compound; symmetry; case; theory; remark; result
Ga3AlPAs3; R3m; +2% biaxial strain in the (0001) plane, other dimensions held; PET-MAD-S 1.6+D3(BJ) (machine-learned potential); -; "energy relative to the unstrained cell 9.126 meV/atom; mean in-plane stress, positive in tension 3.222 GPa"
NiZnN2Cl2; Amm2, No. 38; P = 2 GPa; rev-vdW-DF2; -; volume 14.6 Å³ per atom
BiSbTe3; -; two-dimensional (2D) nanosheet, in-plane ε_xx = ε_yy = -3%; PBEsol; -; electron affinity 3.84 eV
Ga2NP; P3m1, No. 156; -; PBEsol; -; formation energy -0.26 eV per atom
V2SSe3; P3m1; -; r2SCAN+rVV10; -; "density of states within about 0.2 eV of the Fermi level 0.141 states/eV per atom; spin polarisation near the Fermi level -33.47 %; largest spin moment on one atom 1.066 μB"
Mn3NiAs; P4/mmm, No. 123; -; PBEsol; not the ground state; net magnetic moment 2.14 μB per atom
shandite-type Pd3Pb2S2; -; uniaxially strained by -2% along [11-20]; PBEsol; -; mean transverse strain 0.694 %
Y3AlN4; R-3m; on the lattice of Y3ScN4; r2SCAN; -; calculated band gap 0.93 eV
ordered Sn0.5Ge0.5O2; Cmmm, No. 65; (001) in-plane biaxial strain of -1%; PBEsol+D3(BJ); -; lowest optical phonon at the zone centre (negative if imaginary) -40.55 cm⁻¹
Mg2ZnO3; P-3m1, No. 164; +3% biaxial (0001) strain at constant perpendicular cell length; GW (G0W0 from PBEsol); -; calculated smallest direct gap 4.786 eV
CoMnNiS4; Imma, No. 74; -; MACE-MPA-0 (machine-learned potential); -; lowest optical phonon at the zone centre (negative if imaginary) 100.0 cm⁻¹
In4NPAs2; Pm, No. 6; uniaxially strained by +2.4% along [010], zero transverse strain; PET-OMAD-S (machine-learned potential); -; "energy relative to the unstrained cell 4.564 meV/atom; uniaxial stress, positive in tension 2.451 GPa"